[DD-r2SCAN] monoclinic ZrO2 (P21/c), Sc on Zr's site, net spin 1 μB at charge 0 and 0 μB at charge -1 (remark: the same atoms are lower as another defect; the host also self-traps holes; such values missed their lab check): vertical absorption energy for exciting a valence band electron to the defect at charge 0 = 2.41 eV
[hybrid DFT (HSE06)] monoclinic HfO2 (P21/c), N–N complex (NO–NO), on the O site with 3 Hf neighbours at a mean 2.08 Å and the O site with 3 Hf neighbours at a mean 2.08 Å, net spin 0 μB at charge 0 and 1 μB at charge -1, in a metastable form at charge -1 (remark: it has rearranged away from the named sites; one charge is never the lowest (negative U); such energies were too low in their lab check): vertical defect-to-conduction-band transition energy, initial charge -1 = 2.03 eV
[DFT (r2SCAN)] corundum (Al2O3), interstitial Cu (Cu_i), net spin 1 μB at charge 0 and 0 μB at charge -1, in a metastable form at charge 0 (remark: one charge is never the lowest (negative U); such energies were too low in their lab check): vertical defect-to-conduction-band transition energy, initial charge -1 = 3.60 eV, vertical luminescence energy for valence-band hole capture, initial defect charge -1 = 3.55 eV